Simulation summary

r²SCAN+SOC predicts that Mg5PdZn (P4/mmm, tetragonal) has a volume per atom of 19.9 Å^3/atom.

HSE predicts that Ca4Mg4Sn3Ge (I4mm, tetragonal) has a polycrystalline shear modulus in the Voigt-Reuss-Hill approximation of 32.47 GPa, a Hill Young's modulus EH of 77.93 GPa, a max. Γ phonon freq. (computed cell) of 279.5 cm-1, a mixing enthalpy with respect to P4/nmm CaMgSn and P4/nmm CaMgGe of 9.411 meV per atom, a Poisson's ratio (Voigt–Reuss–Hill average) of 0.200 and a longitudinal sound velocity vl (polycrystalline) of 4.934 km/s.

HSE gives Au2Cu2SnSb (I4mm, tetragonal) a DOS near EF (about ±0.2 eV) of 0.247 states/eV per atom.

Tersoff (force field) predicts that SiGe9 (I-4m2, tetragonal) (+0.8% strain applied along the [110] axis) has a volume per atom of 22.4 Å^3/atom.

HSE06+D3(BJ) predicts that ZnIn2Se4 (R3m) has a computed band gap Eg of 0.77 eV. When ZnIn2Se4 (defect chalcopyrite, I-4) is measured, the band gap is 1.82 eV (photoelectric).

rVV10 gives VMoS4 (Amm2, orthorhombic) a DOS near EF (about ±0.2 eV) of 0.560 states/eV per atom.

HSE predicts that Ca4P2ClI (R-3m, rhombohedral) has an incompressibility of 36 GPa.

DD-r²SCANH predicts that GaAlB2N4 (R3m, rhombohedral) (P = 10 GPa) has a computed band gap Eg of 4.65 eV.

HSE predicts that zinc-blende CdTe (F-43m) (+1.6% uniaxial strain along [110]) has a ρ of 5.609 g/cm³, an average distance from each atom to its closest neighbor of 2.843 Å, a distance from tellurium to the closest atom in its first coordination shell of 2.843 Å, a maximum first-shell bond length around tellurium of 2.852 Å and a mean strain normal to the load axis of -0.525 %. In the lab, unstrained CdTe (cubic, F-43m) shows a density of 5.85 g/cm³.

r²SCAN predicts that Ga4BP4Sb (R3m, rhombohedral) (P = 12 GPa) has a lowest optical phonon frequency at Γ (imaginary shown as negative) of 35.40 cm-1.

GGA-PBEsol gives SrAlLaIn (P4mm, tetragonal) a formation energy of -0.34 eV/atom.

HSE gives CeTeCl (P4/nmm, tetragonal) a magnetic moment of 0.33 μ_B/atom.

WC gives VMo3 (P4/mmm, tetragonal) a DOS near EF (about ±0.2 eV) of 0.496 states/eV per atom and a Fermi-surface average of vF of 6.850 10⁵ m/s.

MACE-MPA-0 (machine-learned potential) predicts that LaPt2Zn2 (P4/mmm, tetragonal) has a volume per atom of 19.9 Å^3/atom.

r²SCAN+D3(BJ) gives TiPtSe4 (P-3m1) a lowest optical phonon frequency at Γ (imaginary shown as negative) of 29.73 cm-1.

PET-OMat-S (machine-learned potential) gives Hf4PbGeAs6 (I-42m) a formation energy of -0.55 eV/atom.